Calculated properties

## AgAlGeSe4 in I-4
r2SCAN+rVV10 results
E_form: -0.54 eV atom⁻¹

## LiBiGe3Te5 in R3m
r2SCAN results
E_form: -0.24 eV atom⁻¹

## YFe4Ge2 in Pnnm
r2SCAN results
E_form: -0.30 eV atom⁻¹

## Fe15CoP64 in C2
r2SCAN results
E_form: -0.32 eV atom⁻¹

## Cu5Al5Pb2 in Cmmm
r2SCAN results
E_form: 0.08 eV atom⁻¹

## RbSnTe2 in I4/mcm
r2SCAN+rVV10 results
E_form: -0.67 eV atom⁻¹

## Ba3As2P in P-62m
r2SCAN+rVV10 results
E_form: -1.28 eV atom⁻¹

## ScPt2Si in Pnma
r2SCAN results
E_form: -1.20 eV atom⁻¹

## Mg3SeS2 in Cc
r2SCAN results
E_form: -1.59 eV atom⁻¹

## pyrochlore Bi2Ru2O7
r2SCAN results
E_form: -1.23 eV atom⁻¹

## LaRhC2 in P41
r2SCAN results
E_form: -0.45 eV atom⁻¹

## Nb2VC2 in C2/m
r2SCAN results
E_form: -0.58 eV atom⁻¹

## CeIr3B2 in P6/mmm
r2SCAN results
E_form: -0.75 eV atom⁻¹

## SnSi31O64 in C2
r2SCAN results
E_form: -2.96 eV atom⁻¹

## CuSe in Cmcm
r2SCAN results
E_form: -0.19 eV atom⁻¹
measured: formation enthalpy = -36.8 kJ/mol (β, 298 K)

## BiZr4Te3 in P-6m2
r2SCAN+D4 results
E_form: -0.82 eV atom⁻¹

## Mn4FeGe in Cmmm
r2SCAN results
E_form: -0.08 eV atom⁻¹

## Pt3Ge2 in Cmcm
PBEsol results
E_form: -0.45 eV atom⁻¹

## AgCuGeSe3 in Cc
HSE06 results
E_form: -0.31 eV atom⁻¹

## CaCuAs2 in Pnma
r2SCAN results
E_form: -0.69 eV atom⁻¹

## Sr7Pa4TiF44 in P1
r2SCAN results
E_form: -3.63 eV atom⁻¹

## rhombohedral Hg
r2SCAN+rVV10 results
E_form: 0.00 eV atom⁻¹

## GdNi3AlB in P6/mmm
r2SCAN results
E_form: -0.56 eV atom⁻¹

## Zr2Ir in Pnma
r2SCAN results
E_form: -0.77 eV atom⁻¹